When tetragonal HfCo4B4 [No. 86] is calculated with r2SCAN meta-GGA, the volume is 9.1 Å³ per atom.